Simulation summary

According to r²SCAN, LaY3Au4Ge4 [C2/m] has a D_calc of 9.337 g/cm³, a mean nearest-neighbour distance of 2.734 Å, a lattice constant a of 17.52 Å, a b lattice parameter of 4.397 Å, a lattice parameter c of 7.605 Å and a cell angle beta (conventional cell) of 115.7 °.
At the GGA-PBEsol level, ZrNi6Si6 [P6/mmm] shows a D_calc of 6.499 g/cm³, a mean nearest-neighbour distance of 2.369 Å, a lattice constant a of 4.896 Å, a lattice parameter c of 7.532 Å and a mean interatomic distance between nickel and its 10 nearest neighbouring atoms of 2.430 Å.
According to r²SCAN, Ti2TaMoCo12 [Fmm2] (remark: doubtful) has a D_calc of 9.421 g/cm³, a mean nearest-neighbour distance of 2.424 Å, a lattice constant a of 8.334 Å, a b lattice parameter of 9.866 Å, a lattice parameter c of 9.259 Å and a mean interatomic distance between molybdenum and its 12 nearest neighbouring atoms of 2.584 Å.
According to r²SCAN, Ti2TaSi4Ge2 [C2] has a D_calc of 6.717 g/cm³, a mean nearest-neighbour distance of 2.587 Å, a lattice constant a of 4.801 Å, a b lattice parameter of 8.286 Å, a lattice parameter c of 6.640 Å and a cell angle beta (conventional cell) of 90.12 °.
At the HSE level, Cs2InCrI6 [Fm-3m] (remark: not the ground state) shows a D_calc of 4.489 g/cm³, a mean nearest-neighbour distance of 3.119 Å, a lattice constant a of 12.09 Å and an average I nearest-neighbor distance of 2.764 Å.
At the r²SCAN level, Re2WNi12 [I4/m] shows a D_calc of 12.44 g/cm³, a mean nearest-neighbour distance of 2.491 Å, a lattice constant a of 5.639 Å, a lattice parameter c of 10.59 Å, a mean interatomic distance between rhenium and its 12 nearest neighbouring atoms of 2.506 Å and a mean interatomic distance between tungsten and its 12 nearest neighbouring atoms of 2.520 Å.
At the r²SCAN level, Y3LuSi4 [Cm] shows a D_calc of 5.408 g/cm³, a mean nearest-neighbour distance of 2.708 Å, a lattice constant a of 8.502 Å, a b lattice parameter of 7.636 Å, a lattice parameter c of 5.656 Å and a cell angle beta (conventional cell) of 112.1 °.
According to GGA-PBEsol, Li3CeBi2 [C2/m] has a D_calc of 6.998 g/cm³, a mean nearest-neighbour distance of 2.878 Å and a mean interatomic distance between bismuth and its 10 nearest neighbouring atoms of 3.077 Å.
At the GGA-PBEsol level, CsKLiAlH6 [F-43m] shows a D_calc of 2.695 g/cm³, a mean nearest-neighbour distance of 2.054 Å, a lattice constant a of 8.054 Å, a mean interatomic distance between potassium and its 12 nearest neighbouring atoms of 2.855 Å and a mean interatomic distance between cesium and its 12 nearest neighbouring atoms of 2.855 Å.
At the GGA-PBEsol level, Mn2Pt10AsP [I4/mmm] shows a D_calc of 16.97 g/cm³, a mean nearest-neighbour distance of 2.540 Å, a lattice constant a of 5.540 Å, a lattice parameter c of 13.82 Å, a mean interatomic distance between phosphorus and its 8 nearest neighbouring atoms of 2.445 Å and a mean interatomic distance between arsenic and its 8 nearest neighbouring atoms of 2.489 Å.
At the r²SCAN level, Ba3SrNi2Bi2O12 [P-4m2] shows a D_calc of 7.577 g/cm³, a mean nearest-neighbour distance of 2.137 Å, a lattice constant a of 5.752 Å, a lattice parameter c of 8.127 Å, a mean interatomic distance between barium and its 12 nearest neighbouring atoms of 2.888 Å and a mean interatomic distance between strontium and its 12 nearest neighbouring atoms of 2.844 Å.
At the r²SCAN level, BaCaCu8P4 [C2/m] shows a D_calc of 5.870 g/cm³, a mean nearest-neighbour distance of 2.417 Å, a lattice constant a of 7.863 Å, a b lattice parameter of 7.993 Å, a lattice parameter c of 7.546 Å and a cell angle beta (conventional cell) of 105.0 °.
According to HSE, CuAgAu2Ga4O8 [C2/m] has a D_calc of 8.569 g/cm³, a mean nearest-neighbour distance of 1.985 Å, a lattice constant a of 10.36 Å, a b lattice parameter of 6.010 Å, a lattice parameter c of 6.964 Å and a cell angle beta (conventional cell) of 119.6 °.
At the r²SCAN level, Cs2WOBr3Cl2 [Fmm2] shows a D_calc of 4.393 g/cm³, a mean nearest-neighbour distance of 2.604 Å, a lattice constant a of 10.27 Å, a b lattice parameter of 10.55 Å, a lattice parameter c of 10.83 Å and an average Br nearest-neighbor distance of 2.619 Å.
According to GGA-PBEsol, MgPt4Ni2Pd2 [Imm2] has a D_calc of 14.99 g/cm³, a mean nearest-neighbour distance of 2.648 Å, a lattice constant a of 3.782 Å, a b lattice parameter of 8.167 Å, a lattice parameter c of 8.139 Å and a mean interatomic distance between palladium and its 12 nearest neighbouring atoms of 2.701 Å.
At the r²SCAN level, Li8Rh4AlGa3 [P-43m] shows a D_calc of 5.563 g/cm³, a mean nearest-neighbour distance of 2.560 Å, a lattice constant a of 5.943 Å, a mean interatomic distance between gallium and its 8 nearest neighbouring atoms of 2.573 Å and a mean interatomic distance between aluminum and its 8 nearest neighbouring atoms of 2.574 Å.